Simulation summary

Task: estimate the r2SCAN on HSE06 geometries result for the Zn_Si-Fe_i associate in Si (charge 0, spin 2, about Cs symmetry, nucleus: Si with 4 Si at 2.34 to 2.36 Å, 4.81 Å from the atom with the most spin, mean of 2 alike) (remark: the isotropic part lacks core polarization).
Answer: ²⁹Si isotropic hyperfine coupling constant -7.53 MHz and axial component b of the ²⁹Si hyperfine tensor (A∥ = a + 2b) -1.61 MHz

Q: What does PBEsol on HSE06 geometries give for the point defect Cl_C in beta-CSi (3C polytype, charge +2, spin 1/2, about Td symmetry, nucleus: Si with 3 C at 1.82 Å and 1 Cl at 2.31 Å, with the most spin, mean of 4 alike) (remark: the cell is far too small for this state; the isotropic part lacks core polarization)?
A: The ²⁹Si isotropic hyperfine coupling constant is -11.4 MHz and the axial component b of the ²⁹Si hyperfine tensor (A∥ = a + 2b) is -6.27 MHz.

Task: estimate the r2SCAN on HSE06 geometries result for the point defect Zn_Si in beta-N4Si3 (charge 0, spin 1, about Cs symmetry, nucleus: Si with 4 N at 1.66 to 1.76 Å, 3.52 Å from the atom with the most spin, mean of 2 alike) (remark: the isotropic part lacks core polarization).
Answer: ²⁹Si isotropic hyperfine coupling constant 3.86 MHz and axial component b of the ²⁹Si hyperfine tensor (A∥ = a + 2b) -0.19 MHz

Task: estimate the PBEsol on HSE06 geometries result for the point defect v_Hf in hafnon (HfO4Si) (charge +2, spin 1, about C2 symmetry, nucleus: Si with 4 O at 1.60 to 1.70 Å, 1.7 Å from the atom with the most spin, mean of 2 alike) (remark: the state is in doubt; the isotropic part lacks core polarization).
Answer: ²⁹Si isotropic hyperfine coupling constant 14.2 MHz and axial component b of the ²⁹Si hyperfine tensor (A∥ = a + 2b) -0.41 MHz

Q: What does PBEsol on HSE06 geometries give for the Al_Si-F_i associate in alpha-quartz O2Si [P3221, trigonal] (charge -1, spin 1/2, about C1 symmetry, nucleus: Si with 4 O at 1.63 to 1.70 Å and 1 F at 1.75 Å, 1.7 Å from the atom with the most spin) (remark: the isotropic part lacks core polarization)?
A: The ²⁹Si isotropic hyperfine coupling constant is 23.1 MHz and the axial component b of the ²⁹Si hyperfine tensor (A∥ = a + 2b) is -1.09 MHz.

Q: What does DD-PBE0 on HSE06 geometries give for P on Ge's site next to a vacancy of Si in zinc-blende SiGe [F-43m] (an ordered alloy, charge 0, spin 1/2, about Cs symmetry, nucleus: Si with 4 Ge at 2.40 Å, 6.08 Å from the atom with the most spin) (remark: the isotropic part lacks core polarization)?
A: The ²⁹Si isotropic hyperfine coupling constant is -12.1 MHz and the axial component b of the ²⁹Si hyperfine tensor (A∥ = a + 2b) is -2.03 MHz.

Q: What does PBEsol on HSE06 geometries give for the v_N-v_Si associate in sinoite (N2OSi2) (charge +1, spin 1, about C1 symmetry, nucleus: Si with 1 O at 1.61 Å and 3 N at 1.70 to 1.95 Å, 6.61 Å from the atom with the most spin) (remark: the isotropic part lacks core polarization)?
A: The ²⁹Si isotropic hyperfine coupling constant is -8.61 MHz and the axial component b of the ²⁹Si hyperfine tensor (A∥ = a + 2b) is -1.32 MHz.